## LiInSi2O6 pyroxene(001) slab, 7.6 Å thick film
r2SCAN+D4 results
ionization potential (IP): 6.25 eV

## orthorhombic LiCuAg3Zn4 (Imm2)
DFT-PBEsol results
cell volume per atom: 14.3 Å³ per atom

## NbSe2IBr (P-1), sheet, 4 layers
HSE12s results
calculated band gap Eg: 1.81 eV

## orthorhombic InAlGaN3 (Pmn21)
DFT-HSE06 results
ΔE_mix vs. Pmn21 InGa2N3 and Pmn21 InAl2N3: -8.112 meV atom⁻¹